splitting of RuCl2(CO)3* into RuCl2(CO)2* and CO* on the (0001) face of ruthenium with preadsorbed boron at 23.6 × 10¹⁴ cm⁻², 1.02 nm² surface supercell by rev-vdW-DF2 (remark: the layer has a lower arrangement that the search missed; the barrier may be too high, as the path starts above the reactants' lowest state; the saddle has no imaginary mode on a rigid slab; the search may have missed a lower arrangement of the layer; a lower path, on which other bonds change too, may exist) => length of the breaking Ru-C bond in the transition state 2.70 angstrom, net QTAIM charge on the adsorbate in the transition state -1.38 e, ZPE(TS) − ZPE(reactant state) -0.03 eV